Computed values

We ran TM on Zr5Ni2 (C2/c) (remark: doubtful: it includes the strain energy of another functional's geometry) and found that its formation energy from the elements is -0.17 eV/atom.